r²SCAN+rVV10 run on amorphous SiO2 surface bearing 4.1 OH groups per nm², reaction O-H* + BCl3 → O-BCl2* + HCl, 1.45 nm² cell (remark: one patch of a glass that a learned potential made; the slab has a lower form) finished: H–Cl separation at the saddle point for the bond that forms = 1.82 Å, B–O separation at the saddle point for the bond that forms = 1.42 Å, d_TS(O–H) of the bond cleaved in the reaction = 1.05 Å, d_TS(B–Cl) of the bond cleaved in the reaction = 2.25 Å, lower bound on the magnitude of the imaginary vibrational frequency at the transition state = 158 cm⁻¹, ZPE correction to the transition-state energy, relative to the separated reactants = -0.06 eV